Simulation summary

- CsAu(BrO3)4 [C2, monoclinic]: DFT-r2SCAN atomic volume 17.8 Å3/atom
- LaRuSn [P4/nmm, tetragonal]: DFT-r2SCAN E_f -0.60 eV per atom
- tetragonal calcium titanate [I4/mcm, tetragonal]: rev-vdW-DF2 E_f -3.35 eV per atom; vs observed: CaTiO3 (Pnma): formation enthalpy = -1660.6 kJ/mol (298 K)
- La2ZrS5 [Pnma]: DFT-HSE06 computed smallest direct gap 1.87 eV
- HfGe2N4 [P-3m1, trigonal], (0001) facet: r2SCAN+rVV10 surface energy γ 0.26 J m⁻²
- Al2O3: α-Al2O3 with 1 Ga and 1 O added, and 1 Al removed, structure 11329f: PBEsol energy relative to the starting structure 0.10 eV
- cryolite-type Na3ScCl6: DFT-HSE06 computed energy gap 5.67 eV
- Pd(100) homoepitaxy at 480 K and a deposition rate of 0.1 ML/s: PBE hop and exchange barriers with kinetic Monte Carlo fraction of atoms exchanged into the seed layer 0.0 %